HSE06 on r²SCAN geometries gives an O atom (neighbours Zn at 1.85 Å (which has 3 O), Zn at 1.89 Å (4 O), Zn at 1.89 Å (4 O); 3.74 Å from the defect) at an O vacancy (charge 0; the missing O was bonded to 1 In and 3 Zn; nearest metals Zn at 1.8 Å, Zn at 1.9 Å, In at 2.2 Å, Zn at 2.8 Å and Zn at 3.4 Å) in a-InZnO (In:Zn = 1:3) (remark: such values missed their lab check; a learned potential made the glass) a ¹⁷O NMR quadrupolar coupling parameter C_Q of 3.57 MHz and an electric field gradient asymmetry parameter of 0.69.
r²SCAN with semicore states predicts that an O atom (bonded to 1 Ga and 2 Zn at 1.81 to 1.95 Å) in a-GaZnO (Ga:Zn = 1:5) (defect-free, melt-quenched sample 6) (remark: such values missed their lab check; a learned potential made the glass) has a ¹⁷O NMR quadrupolar coupling parameter C_Q of 4.63 MHz.
r²SCAN with semicore states gives an O atom (bonded to 4 Zn at 1.95 to 2.12 Å) in amorphous In-Ga-Zn-O (In:Ga:Zn = 1:3:6) (defect-free, melt-quenched sample 7) (remark: such values missed their lab check; a learned potential made the glass) a ¹⁷O NMR quadrupolar coupling parameter C_Q of 4.36 MHz.
LAK on r²SCAN geometries predicts that an O atom (bonded to 1 In and 2 Ga at 1.83 to 2.12 Å) (the higher in coupling of 2 such) in a-InGaO (In:Ga = 1:2) (defect-free, melt-quenched sample 3) (remark: such values missed their lab check; a learned potential made the glass) has a ¹⁷O NMR quadrupolar coupling parameter C_Q of 4.54 MHz.
LAK on r²SCAN geometries gives an O atom (bonded to 3 Ga; 3.03 Å from the defect) at an O vacancy with one H 3.2 Å away (charge -1; as H on metal; the missing O was bonded to 3 In and 1 Ga; the metals nearest to the vacant site are Ga at 1.7 Å, In at 1.8 Å, In at 2.5 Å, Ga at 3.6 Å and Ga at 3.7 Å) in a-InGaO (In:Ga = 1:1) (remark: such values missed their lab check; a learned potential made the glass; metals trap two of the electrons, and in HSE06 such forms are almost never as stable as charge +1) a ¹⁷O NMR quadrupolar coupling parameter C_Q of 5.20 MHz.
LAK on r²SCAN geometries gives an O atom (bonded to 2 Ga and 1 Zn; 3.36 Å from the defect) at interstitial H (charge +1; as a hydroxyl; nearest metals Ga at 2.3 Å, Zn at 2.3 Å, Ga at 2.7 Å, Ga at 3.0 Å and Ga at 3.6 Å) in amorphous Ga-Zn oxide (Ga:Zn = 5:1) (remark: such values missed their lab check; a learned potential made the glass) a ¹⁷O NMR quadrupolar coupling parameter C_Q of 5.78 MHz.
HSE06 on r²SCAN geometries gives an O atom (bonded to 1 In and 2 Ga; 2.87 Å from the defect) at an O vacancy with one H 2.1 Å away (charge -1; as H on metal; the missing O was bonded to 2 Ga and 1 Zn; the metals nearest to the vacant site are Ga at 1.6 Å, Zn at 1.9 Å, Ga at 1.9 Å, Ga at 2.7 Å and Zn at 3.4 Å) in amorphous In-Ga-Zn oxide (In:Ga:Zn = 2:1:1) (remark: such values missed their lab check; a learned potential made the glass; it may ionize in a larger cell; metals trap two of the electrons, and in HSE06 such forms are almost never as stable as charge +1) a ¹⁷O NMR quadrupolar coupling parameter C_Q of 5.08 MHz.
DFT (r2SCAN) predicts that an O atom (bonded to 2 Ga and 1 Zn; 2.97 Å from the defect) at interstitial H (charge -1; as a hydroxyl; nearest metals Zn at 2.5 Å, Ga at 2.5 Å, Zn at 2.5 Å, Ga at 2.6 Å and Ga at 3.0 Å) in a-GaZnO (Ga:Zn = 1:1) (remark: such values missed their lab check; a learned potential made the glass; metals trap two of the electrons; includes a lasting rearrangement of the glass) has a ¹⁷O NMR quadrupolar coupling parameter C_Q of 5.13 MHz and an electric field gradient asymmetry parameter of 0.30.
r²SCAN with semicore states predicts that an O atom (bonded to 2 In and 1 Ga at 1.82 to 2.16 Å) in amorphous In-Ga-Zn oxide (In:Ga:Zn = 3:2:1) (defect-free, quenched sample 6) (remark: such values missed their lab check; a learned potential made the glass) has a ¹⁷O NMR quadrupolar coupling parameter C_Q of 4.75 MHz.
DFT (r2SCAN) gives an O atom (bonded to 1 In and 3 Zn; 2.77 Å from the defect) at interstitial H (charge +1; as a hydroxyl; nearest metals In at 2.6 Å, In at 2.6 Å, In at 2.7 Å, Zn at 2.8 Å and Zn at 2.9 Å) in a-InZnO (In:Zn = 2:1) (remark: such values missed their lab check; a learned potential made the glass) a ¹⁷O NMR quadrupolar coupling parameter C_Q of 2.28 MHz and an electric field gradient asymmetry parameter of 0.43.
LAK on r²SCAN geometries predicts that an O atom (bonded to 2 Ga and 1 Zn; 2.82 Å from the defect) at interstitial H (charge -1; as H on metal; nearest metals Ga at 1.8 Å, Zn at 1.8 Å, Zn at 2.8 Å, In at 2.9 Å and Ga at 3.1 Å) in amorphous In-Ga-Zn-O (In:Ga:Zn = 1:3:2) (remark: such values missed their lab check; a learned potential made the glass; usually not the lowest form at this charge) has a ¹⁷O NMR quadrupolar coupling parameter C_Q of 4.11 MHz.
LAK on r²SCAN geometries gives an O atom (bonded to 3 In; 3.79 Å from the defect) at an O vacancy holding one H (charge +1; as H on metal; the missing O was bonded to 3 In; nearest metals In at 2.1 Å, In at 2.2 Å, In at 2.9 Å, In at 3.7 Å and In at 3.7 Å) in amorphous In-Ga-Zn-O (In:Ga:Zn = 4:1:1) (remark: such values missed their lab check; a learned potential made the glass) a ¹⁷O NMR quadrupolar coupling parameter C_Q of 4.99 MHz.